DFT results

## Cu2IrAg (space group P4/mmm)
HSE06 results
formation energy: 0.2 eV/atom